According to r2SCAN, Th2Pd2In (P4/mbm, no. 127) has a volumetric elastic modulus of 107 GPa, a modulus of rigidity (G) of 34 GPa and an E of 91 GPa.